Simulation summary

At the DFT (r2SCAN) level, Hf₁₁N₁₅ in C2/m, no. 12 shows a formation energy per atom of -1.75 eV/atom.
At the DFT (r2SCAN) level, HfGeBi in P4/nmm, no. 129 shows a formation energy per atom of -0.32 eV/atom.
At the DFT (r2SCAN) level, RbNaDy₂O₄ in R3̄m, no. 166 shows a formation energy per atom of -3.02 eV/atom.
According to hybrid DFT (HSE06), Bi₂Ga₄O₉ in Pbam, no. 55 has a formation energy per atom of -1.70 eV/atom.
At the r2SCAN+U level, V₃(PO₄)₂ (vanadium(II) phosphate) in Cmc2₁, no. 36 shows a formation energy per atom of -2.41 eV/atom.
According to DFT (r2SCAN), Rh3Pt2Ga2 in Ibam has a formation energy per atom of -0.37 eV/atom.
According to DFT (r2SCAN), K2MgAu9 in Pmmm has a formation energy per atom of -0.32 eV/atom.
At the DFT (r2SCAN) level, Nb₄MoTe₄ in I4/m, no. 87 shows a formation energy per atom of -0.45 eV/atom.
At the DFT (r2SCAN) level, Co₂Cr₃O₁₂ in P2₁3, no. 198 shows a formation energy per atom of -1.56 eV/atom.
At the DFT (r2SCAN) level, Er₂ZnSi₃ in Fmmm, no. 69 shows a formation energy per atom of -0.67 eV/atom.
According to DFT (r2SCAN), Ir₅Cd₂GaB₂ in P4/mbm, no. 127 has a formation energy per atom of -0.25 eV/atom.
According to DFT (r2SCAN), NaNi₁₈CuIn₄₁ in P1, no. 1 has a formation energy per atom of -0.15 eV/atom.
According to DFT (r2SCAN), B2AsP in Pna21 has a formation energy per atom of -0.28 eV/atom.
According to r2SCAN+rVV10, NiSnF₈ in Imm2, no. 44 has a formation energy per atom of -2.10 eV/atom.
According to r2SCAN+rVV10, BaCaTe₂ in R3̄m, no. 166 has a formation energy per atom of -2.00 eV/atom.
According to r2SCAN+rVV10, RbSiF5 in P212121 has a formation energy per atom of -3.44 eV/atom.
According to DFT (r2SCAN), KTi₄Mo₂N₇ in P3̄m1, no. 164 has a formation energy per atom of -1.32 eV/atom.
At the r2SCAN+U level, Sr2Ti6O13 in C2/m shows a formation energy per atom of -3.33 eV/atom.
At the hybrid DFT (HSE06) level, CaB4O7 in Pmn21 shows a formation energy per atom of -2.70 eV/atom. In the lab, CaB4O7 (P21/c) shows a formation enthalpy of -798.8 kcal/mol (single crystal, 298 K).
At the DFT (r2SCAN) level, Co₅Si in P4/mmm, no. 123 shows a formation energy per atom of -0.08 eV/atom.
At the DFT (r2SCAN) level, YAl₂N₃ in Cmc2₁, no. 36 shows a formation energy per atom of -1.64 eV/atom.
According to DFT (PBEsol), AgAl₂O₄ in P2₁/m, no. 11 has a formation energy per atom of -2.18 eV/atom.
At the DFT (r2SCAN) level, Mn₂NbGa in Cmcm, no. 63 shows a formation energy per atom of -0.19 eV/atom.
According to DFT (r2SCAN), NbNi₆As in Pm3̄m, no. 221 has a formation energy per atom of -0.15 eV/atom.